Calculated properties

cubic CdPd3O4 (space group Pm-3n, #223) by HSE06 → calculated band gap 0.37 eV